Calculated properties

formula  system  theory  remark  q_Bader(reacting Al) at the TS [e]  q_Bader(reacting H) at the TS [e]
hydroxylated α-Al2O3(0001), with 15.3 bridging OH per nm²  reaction O-Al(OMe)2* + H2O → O-Al(OH)(OMe)* + MeOH (co-reactant's ligand exchange; following O-H* + Al(OMe)3 → O-Al(OMe)2* + MeOH; the grafted Al is bonded to one O and two OH of the surface), 1.37 nm² cell  r2SCAN+rVV10  charges from the smooth valence density  2.51  0.64